LiBaRhF$_6$ (lithium barium rhodium fluoride) in P312 by r2SCAN => static permittivity 7.5
ScP$_2$O$_6$F in I$\bar{4}$2d by PBEsol => static permittivity 7.7
silver(I) metaphosphate in P2$_1$/c by r2SCAN+rVV10 => static permittivity 8.9
Sr2CoTaO6 in #225 by r2SCAN => static permittivity 20.7
Be(N$_3$)Cl in P2$_1$/m by r2SCAN+rVV10 => static permittivity 4.8
Ga$_2$Se$_2$S in Imm2 by r2SCAN+rVV10 => static permittivity 9.9
RbAgHgS$_2$ (rubidium silver mercury sulfide) in Cmme by r2SCAN+rVV10 => static permittivity 13.6
calcium zirconium hexafluoride in P2$_1$/m by r2SCAN => static permittivity 9.4
wurtzite zinc monoxide in P6$_3$mc by r2SCAN+rVV10 => static permittivity 8.9; vs expt.: static permittivity 8.75
TlI-type silver monochloride by r2SCAN => static permittivity 22.1; vs expt.: AgCl (Fm-3m): static permittivity 12.3 (at 2 MHz)
gamma-cuprous iodide by r2SCAN+rVV10 => static permittivity 6.9; vs expt.: static permittivity 6.5
Ba$_2$Mg(BO$_3$)$_2$ in R$\bar{3}$m by HSE06 => static permittivity 12.1